Computed values

1. bond scission in SiFI3* yielding SiFI2* + I* on Si-terminated HfSi(210) (axes chosen so that b < c < a): optB88-vdW//rev-vdW-DF2 (remark: the same calculation in rev-vdW-DF2 missed its lab check; an adsorbate has partly split; it probably has a faster way to split; no saddle, as the path falls straight to the products) energy barrier of the proposed pathway from the adsorbed reactant 0.10 eV
2. amorphous In-Ga-O with In:Ga = 1:2, O atom (bonded to 3 In and 1 Ga; 3.24 Å from the defect) at an O vacancy holding one H (charge +1; as H on metal; the missing O was bonded to 1 In and 2 Ga; nearest metals Ga at 1.7 Å, In at 2.2 Å, Ga at 2.4 Å, In at 3.2 Å and Ga at 3.6 Å): DFT (r2SCAN) (remark: such values missed their lab check; a learned potential made the glass) ¹⁷O C_Q 2.85 MHz, asymmetry η_Q of the quadrupole coupling tensor 0.46